Calculated properties

r2SCAN ΔSCF on r2SCAN+rVV10 geometries predicts that a Si atom (in C2H6Si; bonded to 2 C, and to 2 O of the surface) of the adsorbed product of the step O-H* + O-SiMe2(NMe2)* → (O)2SiMe2* + HNMe2 (earlier: SiMe2(NMe2)2 binds at O-H and loses NMe2 as HNMe2) on amorphous SiO2 with 4.1 OH per nm² (coverage 0.69 per nm²) (remark: not checked against measurements; one small patch, and a learned potential made the glass; the surface is metastable, as it has a lower form; the product may have lower forms) has a core-level Si 2p3/2 binding-energy shift (relative to Si bonded to 2 N and 2 C in gaseous SiMe2(NMe2)2) of 1.72 eV, an initial-state part of the Si 2p3/2 shift (relative to Si bonded to 2 N and 2 C in gaseous SiMe2(NMe2)2) of 1.98 eV and a final-state (screening) part of the Si 2p3/2 shift (relative to Si bonded to 2 N and 2 C in gaseous SiMe2(NMe2)2) of -0.26 eV.

PBEsol ΔSCF on r2SCAN+rVV10 geometries gives a Si atom (bonded to 2 H and N, and to 2 Mo of the surface; one of 2 alike) of intact adsorbed trisilylamine on adsorbate-free Mo(110) (at a coverage of 0.89/nm²) (remark: not checked against measurements; partly dissociated, with a bond stretched by over 18%; at best metastable, as a reacted form is lower) a core-level Si 2p3/2 binding-energy shift (relative to Si bonded to 3 H and N in gaseous SiH3(NSi2H6), after adding the adsorbate-free surface's work function) of -1.84 eV.

PBEsol ΔSCF on r2SCAN+rVV10 geometries gives a Si atom (bonded to O and 3 C) of intact adsorbed SiMe3(OH) on adsorbate-free Ru(0001) (at a coverage of 0.99/nm²) (remark: not checked against measurements; the hole is probably overscreened in this small cell) a core-level Si 2p3/2 binding-energy shift (relative to Si bonded to O and 3 C in gaseous SiMe3(OH), after adding the adsorbate-free surface's work function) of -0.23 eV.

r2SCAN ΔSCF on r2SCAN+rVV10 geometries predicts that a Si atom (bonded to O and 3 C) of intact adsorbed SiMe3(OMe) on clean Si(100)-p(2×2) with buckled dimers (at a coverage of 0.85/nm²) (remark: not checked against measurements; at best metastable, as a reacted form is lower) has a core-level Si 2p3/2 binding-energy shift (relative to Si bonded to O and 3 C in gaseous SiMe3(OMe)) of 0.77 eV, an initial-state part of the Si 2p3/2 shift (relative to Si bonded to O and 3 C in gaseous SiMe3(OMe)) of 2.24 eV and a final-state (screening) part of the Si 2p3/2 shift (relative to Si bonded to O and 3 C in gaseous SiMe3(OMe)) of -1.47 eV.

r2SCAN ΔSCF on r2SCAN+rVV10 geometries predicts that a Si atom (in a molecule with no bond to the surface; bonded to N and 3 C) of intact adsorbed SiMe3(NMe2) on a-InGaZnO4 (6.9 OH/nm²) (at a coverage of 0.86/nm²) (remark: not checked against measurements; one small patch, and a learned potential made the glass; the surface is metastable, as it has a lower form) has a core-level Si 2p3/2 binding-energy shift (relative to Si bonded to N and 3 C in gaseous SiMe3(NMe2)) of -0.45 eV, an initial-state part of the Si 2p3/2 shift (relative to Si bonded to N and 3 C in gaseous SiMe3(NMe2)) of 0.50 eV and a final-state (screening) part of the Si 2p3/2 shift (relative to Si bonded to N and 3 C in gaseous SiMe3(NMe2)) of -0.95 eV.

r2SCAN ΔSCF on r2SCAN+rVV10 geometries gives a Si atom (in Cl2Si; bonded to 2 Cl, and to 2 Ru of the surface) of reacted Si2Cl6 (split into Cl3Si2 (on Ru) and 3 × Cl (on Al and Ru)) on clean (110) surface of RuAl (at a coverage of 1.00/nm²) (remark: not checked against measurements; other products may be lower) a core-level Si 2p3/2 binding-energy shift (relative to Si bonded to 3 Cl and Si in gaseous Si2Cl6, after adding the adsorbate-free surface's work function) of -3.76 eV, an initial-state part of the Si 2p3/2 shift (relative to Si bonded to 3 Cl and Si in gaseous Si2Cl6, after adding the adsorbate-free surface's work function) of -1.16 eV and a final-state (screening) part of the Si 2p3/2 shift (relative to Si bonded to 3 Cl and Si in gaseous Si2Cl6, after adding the adsorbate-free surface's work function) of -2.60 eV.

RPBE ΔSCF on r2SCAN+rVV10 geometries predicts that a Si atom (bonded to 2 Cl, and to 2 Ni of the surface) of intact adsorbed SiCl2 on bare NiAl(110) (coverage 1.08 per nm²) (remark: not checked against measurements) has a core-level Si 2p3/2 binding-energy shift (relative to Si bonded to 2 Cl in gaseous SiCl2, after adding the adsorbate-free surface's work function) of -3.95 eV.

PBEsol ΔSCF on r2SCAN+rVV10 geometries gives a Si atom (in ClH2Si; bonded to 2 H and Cl, and to Ti of the surface) of reacted SiH2Cl2 (split into ClH2Si (on Ti) and Cl (on Ti)) on bare TiN(100) (coverage 0.86 per nm²) (remark: not checked against measurements; other products may be lower) a core-level Si 2p3/2 binding-energy shift (relative to Si bonded to 2 H and 2 Cl in gaseous SiH2Cl2, after adding the adsorbate-free surface's work function) of -5.67 eV.

r2SCAN ΔSCF on r2SCAN+rVV10 geometries predicts that a Si atom (in C3H9Si; bonded to 3 C, and to Ir of the surface) of reacted SiMe3Cl (split into C3H9Si (on Ir) and Cl (on Ir)) on bare Ir(111) (coverage 0.98 per nm²) (remark: not checked against measurements; other products may be lower) has a core-level Si 2p3/2 binding-energy shift (relative to Si bonded to 3 C and Cl in gaseous SiMe3Cl, after adding the adsorbate-free surface's work function) of -2.52 eV, an initial-state part of the Si 2p3/2 shift (relative to Si bonded to 3 C and Cl in gaseous SiMe3Cl, after adding the adsorbate-free surface's work function) of 0.05 eV and a final-state (screening) part of the Si 2p3/2 shift (relative to Si bonded to 3 C and Cl in gaseous SiMe3Cl, after adding the adsorbate-free surface's work function) of -2.57 eV.

RPBE ΔSCF on r2SCAN+rVV10 geometries gives a Si atom (in Cl2Si; bonded to 2 Cl, and to 3 Co of the surface) of reacted SiHCl3 (split into Cl2Si (on Co), H (on Co) and Cl (on Co)) on adsorbate-free Co(0001) (at a coverage of 1.19/nm²) (remark: not checked against measurements; other products may be lower) a core-level Si 2p3/2 binding-energy shift (relative to Si bonded to H and 3 Cl in gaseous SiHCl3, after adding the adsorbate-free surface's work function) of -4.18 eV.

HSE06 ΔSCF on r2SCAN+rVV10 geometries predicts that a Si atom (bonded to N and 3 C) of intact adsorbed SiMe3(NMe2) on a-Al2O3 (7.2 OH/nm²) (at a coverage of 0.90/nm²) (remark: not checked against measurements; one small patch, and a learned potential made the glass; the surface is metastable, as it has a lower form) has a core-level Si 2p3/2 binding-energy shift (relative to Si bonded to N and 3 C in gaseous SiMe3(NMe2)) of 0.50 eV.

RPBE ΔSCF on r2SCAN+rVV10 geometries gives a Si atom (in ISi; bonded to I, and to 3 Cu of the surface) of reacted SiI4 (split into ISi (on Cu) and 3 × I (on Cu)) on adsorbate-free Cu(111) (at a coverage of 1.14/nm²) (remark: not checked against measurements; other products may be lower) a core-level Si 2p3/2 binding-energy shift (relative to Si bonded to 4 I in gaseous SiI4, after adding the adsorbate-free surface's work function) of -4.46 eV.